- Cu2GeSe4Zn (No. 82), -3% uniaxial strain along [110], other dimensions held: DFT (PBEsol) strain energy E_s 7.473 meV per atom, uniaxial stress (tension positive) -3.696 GPa
- AlGaN8Y6 (No. 156): DFT (PBE) hole effective mass m_h* harmonically averaged over directions 0.491 mₑ
- Cd2Hg2Te5Zn (No. 44): SCAN (remark: doubtful: the gap is so narrow that the bands may be inverted) hole effective mass m_h* harmonically averaged over directions 0.055 mₑ
- Al2CuRu (No. 67): vdW-DF-C09 near-Fermi-level density of states (DOS, window half-width ≈ 0.2 eV) 0.482 states/eV per atom